Simulation summary

r2SCAN predicts that an O atom (bonded to 3 In and 1 Ga at 1.85 to 2.37 Å) in amorphous indium gallium zinc oxide with an atomic ratio of In:Ga:Zn = 1:1:2 (defect-free, quenched sample 3) (remark: such values missed their lab check; a learned potential made the glass) has an electric quadrupole coupling constant C_Q of the O-17 nucleus of -3.27 MHz and a quadrupolar asymmetry parameter ηQ of 0.46.

scalar-relativistic MP2 gives an isolated system of one neutral sodium atom and one neutral hafnium atom (lowest electronic state found, relative to the separate atoms) (remark: not checked against measurements; lacks spin-orbit coupling, which matters here; less sure, as one determinant describes the pair poorly) an interaction energy at a separation of 2.4 Å of 0.898 eV and an interaction energy at a separation of 2.6 Å of 0.494 eV.